Formula  Symmetry  Case  Theory  Remark  Surface energy σ [J/m^2]
orthorhombic GaAlNAs  #31  (100) surface plane, 5.2-Å-thick slab  r2SCAN  -  0.91
hexagonal Ti<sub>3</sub>Nb<sub>3</sub>GeSi<sub>2</sub>  #189  (10-10) surface plane, 17.7-Å-thick slab  HSE06  doubtful: it includes the strain energy of another functional's geometry  2.68